First-principles data

SevenNet-0 (machine-learned potential) gives trigonal NiCo2Si6 (space group P-3m1) (at 8 gigapascals) a cell volume per atom of 12 Å³ per atom.